Calculated properties

HfVMoC2 (R3m) / PET-OMAD-S (machine-learned potential) / volume 11.8 A^3/atom
Sn3CGe2 (I-4m2), +4.5% [110] uniaxial strain / PET-OMAD-S (machine-learned potential) / volume 24.1 A^3/atom
NbSiC2 (P63mc) / r2SCAN+rVV10+SOC / volume 12.3 A^3/atom
W3MoSe4Te4 (Pmm2), -1% [001] uniaxial strain / PET-OMat-S+D3(BJ) (machine-learned potential) / volume 22.4 A^3/atom
Ba2SrTi3O9 (Cmmm), -0.5% biaxial strain in the (001) plane / MACE-MPA-0 (machine-learned potential) / volume 12.7 A^3/atom
Pb2NbSnO6 (Pmm2) / PBEsol / volume 13.8 A^3/atom
Al8P2As3Sb3 (P3m1), -1.2% uniaxial strain along [0001] / PET-MAD-S 1.6 (machine-learned potential) / volume 24.5 A^3/atom
TiRuWN3 (Pm) / r²SCAN / volume 10.2 A^3/atom
Ba3Si6N4O9 (P3), under biaxial strain of +3% in the (0001) plane / PBEsol / volume 14.6 A^3/atom
VNi5Co4 (P4/mmm) / PET-OMat-S (machine-learned potential) / volume 11.2 A^3/atom
zirconium(IV) bromide (ZrBr4) (P2/c), under biaxial strain of -3% in the (001) plane / r2SCAN+D3(BJ) / volume 31.4 A^3/atom
HfTiNb2N4 (Pmm2) / PBEsol / volume 10.4 A^3/atom
SnCdO2 (P4mm) / SevenNet-l3i5+D3(BJ) (machine-learned potential) / volume 16.0 A^3/atom
GeSiO4 (Cc) / revPBE / volume 15.7 A^3/atom
K3NaCu4Mo4N8 (I-4m2), at 6 GPa / PET-OMAD-S (machine-learned potential) / volume 14.7 A^3/atom
CuCdInO3 (P3m1), at 10 GPa / r²SCAN / volume 11.5 A^3/atom